Computed values

Task: estimate the HSE06 result for Sr on Hf's site next to W on Hf's site in monoclinic HfO2 (space group P21/c) (charge -2, spin 1, about C1 symmetry, nucleus: Sr with 7 O at 2.27 to 2.47 Å, part of the defect, 3.34 Å from the atom with the most spin) (remark: the isotropic part lacks core polarization).
Answer: ⁸⁷Sr A-tensor principal component with the smallest absolute value -0.70 MHz, principal HFCC A(⁸⁷Sr), intermediate in magnitude -0.77 MHz and largest-magnitude principal value of the ⁸⁷Sr hyperfine tensor -1.14 MHz